Computed values

Crystal  Symmetry  Case  Method  ⁶⁹Ga quadrupolar coupling constant C_Q [MHz]  η_Q  N↑ − N↓ in the atom's Voronoi cell [electrons]  N_s↑ − N_s↓ in the atom's PAW sphere [electrons]  Site-projected net spin of p character (PAW sphere) [electrons]  d-projected spin magnetization within the atom's PAW sphere [electrons]
wurtzite gallium(III) nitride  P6₃mc  point defect Ta(Ga), charge +1, spin 1/2, about Cs symmetry, nucleus: Ga with 4 N at 1.94 to 1.98 Å, 3.28 Å from the atom with the most spin, mean of 2 alike  HSE  11.8  0.14  0.007  0.002  0.003  0.001
beta-Ga2O3  C2/m  Mg on Ga's site next to Zn on Ga's site, charge -1, spin 1/2, on the Ga site with 4 O at a mean 1.84 Å and the Ga site with 6 O at a mean 2.00 Å, about C1 symmetry, nucleus: Ga with 4 O at 1.81 to 1.88 Å, 1.88 Å from the atom with the most spin  HSE  25.2  0.84  -0.006  -0.005  -0.010  0.005